Calculated properties

According to GGA-PBEsol, Sr2CuO3 in Immm has a formation energy of -2.17 eV/atom.
At the PET-MAD-S 1.6 (machine-learned potential) level, HfZrTi2N4 in P2/m shows a bulk modulus of 231 GPa.